DFT results

O3 on the bare (001) surface of TiSi2 in the C54 structure (coverage 0.64 per nm², reacted: split into 3 × O (on Si and Ti), 2 O-O bonds opened) was studied in r2SCAN+rVV10 (remark: may include a relaxation of the slab itself; the thin slab distorts; the surface is metastable, as it has a lower form), where its change in nonlocal dispersion energy on adsorption equals -0.11 eV. A Zn atom (neighbours O at 1.94, 1.96, 1.98 and 2.06 Å; nearest metal Zn at 2.92 Å; 2.43 Å from the defect) at interstitial H (charge +1; as a hydroxyl; nearest metals Zn at 2.4 Å, Zn at 2.5 Å, In at 2.5 Å, Zn at 2.5 Å and Ga at 2.6 Å) in amorphous In-Ga-Zn oxide (In:Ga:Zn = 5:1:6) was studied in HSE06 ΔSCF on r2SCAN geometries (remark: not checked against measurements; a learned potential made the glass; without the cell's charged background, about 0.2 eV higher per unit of positive charge), where its Zn 2p core-level binding energy shift relative to the Zn average in the defect-free film equals 0.43 eV. Al migration by the interstitial mechanism in Ti2N [P42/mnm] was studied in PBEsol on r2SCAN geometries (remark: not checked against measurements), where its activation energy for migration in the [001] direction equals 0.09 eV, its 3D migration barrier equals 2.45 eV and its formation energy of the highest transition state for Al migration, referenced to bulk Al equals 4.61 eV. Within DD-PBE0, O interstitial in 2:1:2 (In:Ga:Zn) amorphous In-Ga-Zn oxide (at a site where it rests at charge 0 as a peroxide ion, with O bonded to Zn at 1.94 Å, Zn at 1.95 Å, and O bonded to Ga at 1.90 Å, Zn at 2.10 Å, Fermi level at the conduction band minimum, against ½O2) (remark: a learned potential made the glass; not checked against measurements, and a related check on crystals missed; a single hole may be bound too weakly; one site in one model) is found to have a charged-state formation energy (q = -1) of 0.35 eV. Within r2SCAN+rVV10, the (-111) surface of monoclinic HfO2, bare at first, then loaded with 5.3 HF per nm² (1.31 nm² cell) (remark: a rebuilt layer, which a real surface needn't reach) is found to have a Q_Bader (mean) of added H bound to 1 O of 0.64 e and an average H–O distance for added H with 1 bonded O neighbours of 0.978 angstrom. Within ωB97X-D3(BJ), gaseous SiH2(OMe)⁺ (singlet, cation of: dihydrido(methoxo)silicon) is found to have a Hirshfeld atomic charge of Si of 0.85 e, a net Hirshfeld charge on each monatomic H ligand of the central Si of 0.02 e and a methoxy group Hirshfeld charge q(OMe) of 0.10 e. Lanthanum at the zirconium position (La(Zr)) in HfZrO4 (HZO) [#7] (an ordered alloy, in its lowest form at each charge) was studied in HSE06 (remark: not checked against measurements), where its lowest eigenvalue of the elastic dipole tensor in charge state -1, with the Fermi level at the VBM (positive for lattice expansion) equals 14.2 eV, its elastic dipole P_mid (intermediate eigenvalue, positive for outward expansion of the crystal), charge -1, EF = VBM equals 18.4 eV and its largest principal value of the elastic dipole tensor in charge state -1 with the Fermi level at the VBM (positive for lattice expansion) equals 24.6 eV. the aqueous cleavage of the Si-O bond of Si(OH)2F-OSi(OH)3 (a cluster model of SiO2) by NH2OH (by its O) (3 further explicit waters, etchant at 1 mol/L, associative path) was studied in r2SCAN-D4/SMD//B3LYP-D4 (remark: this method missed its lab check; the change with temperature is unreliable), where its log₁₀(k_TST/s⁻¹) per bond (80 °C, [etchant] = 1 M) equals 1.4. Within PBE0-D3(BJ) on r2SCAN+rVV10 geometries, one N2 molecule in densified vitreous SiO2 (at one cell's bottleneck, in a ring of 7 Si and 7 O atoms, centred 1.93 Å from the nearest atom of the undisturbed glass, closest contact N to O 2.45 Å) (remark: not checked against measurements; the glass is a bond-switching model) is found to have a bottleneck energy of the easiest permeation path through the glass, relative to the permeant in vacuum of 2.14 eV and an ETS − E_min for diffusion (TS: highest point of the easiest path through the glass, min: lowest-energy site) of 2.08 eV. Sn substituting for Al at the Σ5 (310)[001] symmetric tilt grain boundary in CsCl-type RuAl (substituting for Al 0.9 Å from the boundary plane, one solute atom per 0.84 nm²) was studied in r2SCAN (remark: not checked against measurements), where its solute segregation energy, referenced to a substitutional site in bulk RuAl (negative values favour segregation) equals 0.19 eV. Within r2SCAN+rVV10//rev-vdW-DF2, conversion of surface-bound cyclo[C(CHCH2)CHCHCHCHCH] to cyclo[C(CHCH)CHCHCHCHCH] by O adatoms, with OH* as co-product, on Mo(111) (remark: the same calculation in rev-vdW-DF2 missed its lab check) is found to have a reaction barrier referenced to the separately adsorbed reactants of 1.08 eV. ZrO2 (polar orthorhombic, No. 29) doped with Ga on 12.5% of cation sites and F on 6.25% of anion sites (stress-free, one quasi-random Zr28Ga4O60F4 cell, single domain, axis 1 the long one and 3 along the polarization as counted from fluorite) was studied in r2SCAN (remark: not checked against measurements; uncertain, as one strain is very soft; functionals disagree widely), where its 33 component of the piezoelectric strain tensor d equals -1.1 pm/V. Within HISS, Li on In's site in bixbyite In2O3 [Ia-3] (on the In site with 6 O neighbours at a mean 2.19 Å, net spin 1 μB at charge +1 and 0 μB at charge 0) (remark: the same atoms are lower as another defect; the carrier changes its orbital on the way; such barriers missed their lab check, and real ones can be far lower) is found to have a classical electron capture barrier at charge +1 from the configuration coordinate diagram of 0.27 eV and a Marcus barrier height for electron trapping at the defect with charge +1 of 0.38 eV. The reaction OMe* → O* + CH3* (ligand's decomposition on a metal; following MeOH → OMe* + H) on unpassivated Ru(0001) surface (1.01 nm² cell) was studied in transition-state theory on RPBE//r2SCAN+rVV10, where its log10(k/s⁻¹) at 100 °C equals -4.1, its log10(k/s⁻¹) at 200 °C equals -0.5, its log10(k/s⁻¹) at 300 °C equals 1.9 and its log10(k/s⁻¹) at 400 °C equals 3.6. Within r2SCAN, Cl at the coincidence interface of Rh(111) with Ti(0001) (substituting on the most open Rh site, one solute atom per 1.00 nm², matched at 16:13 surface cells, rotated by 13.9°, Ti strained by 1.6% and 1.6%) (remark: not checked against measurements; an idealized interface, with no sites tried inside the Ti; a lower, rearranged form isn't counted) is found to have a solute binding energy relative to a substitutional site in bulk Rh, negative if bound of -0.81 eV. Within PBEsol + Boltzmann transport, Ru2Al3(110) (Os2Al3 prototype) with randomly placed, subsequently annealed O atoms at an areal density of 16.1 per nm² (mean of 2 samples, 155 Å² surface cell) (remark: the same calculation in r2SCAN missed its lab check on pure metals; a lower electronic state was found but not used) is found to have a 1 − p, with p the Fuchs specularity parameter (0 for specular reflection) of 0.841, a dρ/d(1/t) per surface in the thick-film limit, averaged over transport directions of 41.67 μΩ cm nm, an excess resistivity × film thickness per surface, thick-film limit, for current flow along [1-10] of 27.76 μΩ cm nm and an excess resistivity × film thickness per surface, thick-film limit, for current flow along [001] of 55.59 μΩ cm nm.